Crystal  System  Theory  Remark  μ_cell(after adsorption) − μ_cell(before adsorption), positive for the positive end outward [e Å]  Adsorption-energy ZPE correction [eV]  ΔS_ads^harm at 250 °C, 1 bar [J/(mol K)]
amorphous SiO2 with 4.1×10¹⁴ OH/cm²  H2O adsorbed on a full inhibitor layer of ethanol (bound by EtOH + OH* → C2H5O* + H2O; 3.4 per nm²), 1.45 nm² supercell  r2SCAN+rVV10  one patch of a glass that a learned potential made; the slab has a lower form  -0.09  0.12  -153